Simulation summary

According to DFT (r2SCAN), the (10-10) TaRu₇ surface (P-6m2) (2 Ru termination above 2 Ru and TaRu) has a work function of 4.75 eV.
At the DFT (r2SCAN) level, the (101) Ca₂Pd₂Ag surface (Immm) (Ag termination above Ca) shows a work function of 3.45 eV.
At the DFT (r2SCAN) level, the (100) YPdPt₂ surface (P4/mmm) (a half layer of PdPt termination above YPt) shows a work function of 4.49 eV.
At the DFT (r2SCAN) level, the (20-1) WAs₂ surface (C2/m) (As termination above As and W) shows a work function of 5.09 eV.